According to r²SCAN+rVV10 with HSE06 band edges, Pbcn Mo2C(010) on F-43m BeSe(110) (remark: this method failed a lab check: a barrier's change between two metals on one substrate) has an E_c − E_F at the interface of 1.55 eV and an E_F − E_v at the interface of 1.79 eV.

In the lab, Pt on AlSb shows a Schottky barrier for holes of 0.58 eV (p-type). At the r²SCAN+rVV10 with HSE06 band edges level, Fm-3m Pt(111) on F-43m AlSb(111)B, fit 3 (remark: this method failed a lab check: a barrier's change between two metals on one substrate) shows an E_c − E_F at the interface of 0.833 eV and an E_F − E_v at the interface of 0.721 eV.

According to r²SCAN+rVV10 with HSE06 band edges, the Fe(100)/ZnTe(100) contact, fit 2 (remark: this method failed a lab check: a barrier's change between two metals on one substrate) has an E_c − E_F at the interface of 1.42 eV and an E_F − E_v at the interface of 0.610 eV.

At the r²SCAN+rVV10 with HSE06 band edges level, Fm-3m Pt(100) on Pnnm PtO2(110) (remark: this method failed a lab check: a barrier's change between two metals on one substrate) shows an E_c − E_F at the interface of 0.832 eV and an E_F − E_v at the interface of 1.28 eV.